Ag4Ca3Sr [#25], neutral Sr-on-Ca antisite (Sr_Ca) (site 3 of 3), cell size N_atoms = 32; r²SCAN; D(E) averaged from about 0.4 eV below to about 0.4 eV above E_F: 0.534 states/eV per atom
W5Mo [P4/mmm], (110) surface, 6.7 Å film; r²SCAN+SOC; WF: 4.89 eV
Mg2InN [P63/mmc]; GGA-PBEsol (remark: without LO-TO splitting); top zone-centre optical mode: 489 cm-1
(110) Ti3Ba2Se8 surface [#12], 6.6 Å thick; r²SCAN; surface formation energy: 0.28 J/m^2
Pt2TiSe3Te3 [#156], I-on-Te substitution (I_Te) (site 1 of 3), site fraction 1/12; r²SCAN+D3(BJ) (remark: doubtful); maximum local spin moment: 0.564 Bohr magnetons
TiSc3N4 [#221]; GGA-PBEsol; D(E) averaged from about 0.4 eV below to about 0.4 eV above E_F: 0.168 states/eV per atom; G_VRH: 183.3 GPa; polycrystalline Young's modulus (Hill): 436.0 GPa; single-crystal elastic constant C11: 487.4 GPa; single-crystal elastic constant C12: 107.1 GPa; single-crystal elastic constant C44: 178.9 GPa
CrInS3, P-on-S substitution (P_S) (next to 1 Cr and 2 In) in a sheet, site fraction 1/12; HSE; computed largest energy gap near the Fermi level: 0.728 eV; total spin moment per cell: 11 Bohr magnetons; maximum local spin moment: 3.103 Bohr magnetons
GaInBAs3 [#44], Cd-on-In substitution (Cd_In), site fraction 1/5; HSE (remark: doubtful); total spin moment per cell: 0.250 Bohr magnetons; maximum local spin moment: 0.042 Bohr magnetons
AuPd2Ca3 [#123]; GGA-PBEsol; frequency of the lowest Γ-point optical mode (negative values denote imaginary frequencies): 57.07 cm-1
Al2InSc4N7 [#8], neutral N-site vacancy (V_N) (site 5 of 7), 42-atom supercell, elemental reference states; OFR2 (remark: doubtful: it includes the strain energy of another functional's geometry); formation energy: 3.63 eV
LiH2SeI [#51], neutral Li-site vacancy (V_Li), 40-atom supercell, elemental reference states; PBEsol+D3(BJ) (remark: doubtful: it includes the strain energy of another functional's geometry); formation energy: 3.32 eV
Sr2ScIr4Ge3 [P-4m2], neutral Ir interstitial, 30-atom cell; rMS-RPBEl; D(E) averaged from about 0.4 eV below to about 0.4 eV above E_F: 0.426 states/eV per atom